At the PBEsol level, a neutral vacancy on the gold sublattice in tetragonal SrAuZnGa2 in I-4m2 (periodic cell with 25 atoms) shows a N(E) within ~0.4 eV of E_F of 0.447 states/eV per atom. According to PBEsol, tetragonal TiTa in P4/mmm has a N(E) within ~0.4 eV of E_F of 1.649 states/eV per atom. At the rMS-RPBEl level, cobalt incorporated on the antimony sublattice in permingeatite (Cu3SbSe4) (1 of 4 replaced) shows a N(E) within ~0.4 eV of E_F of 0.460 states/eV per atom, a spin polarization around the Fermi energy of 4.12 %, a total magnetization of the cell of 1.278 μB and a highest spin magnetic moment among all atomic sites of 1.956 μB. At the TM level, cubic Mg2Pb in Fm-3m shows a N(E) within ~0.4 eV of E_F of 0.152 states/eV per atom. According to HSE12s, trigonal AgAl5 in P-3m1 has a N(E) within ~0.4 eV of E_F of 0.337 states/eV per atom. According to PBEsol, K substituting for La (next to 1 Ca, 3 La and 12 Pt) in CaLa3Pt8 in Cm (1 in 9) has a N(E) within ~0.4 eV of E_F of 0.557 states/eV per atom. At the rev-vdW-DF2 level, trigonal Hf4In2BN in P-3m1 shows a N(E) within ~0.4 eV of E_F of 0.390 states/eV per atom. According to r²SCAN+D3(BJ)-ATM+SOC, trigonal NbS in P-3m1 has a N(E) within ~0.4 eV of E_F of 0.606 states/eV per atom. At the r2SCAN level, a neutral vacancy on the magnesium sublattice (next to 6 Mg and 8 Rh) in rhombohedral Mg3TiRh4 in R-3m (periodic cell with 32 atoms) shows a N(E) within ~0.4 eV of E_F of 0.432 states/eV per atom. At the GAM level, tetragonal MgMoRh2 in P4/mmm shows a N(E) within ~0.4 eV of E_F of 0.728 states/eV per atom. At the optPBE-vdW level, hexagonal Co3Pd in P-6m2 shows a N(E) within ~0.4 eV of E_F of 1.009 states/eV per atom, a spin polarization around the Fermi energy of -58.71 % and a highest spin magnetic moment among all atomic sites of 1.704 μB. At the BEEF-vdW level, Zn substituting for Si in Ti2Si in I4/mcm (1 in 8) shows a N(E) within ~0.4 eV of E_F of 0.836 states/eV per atom.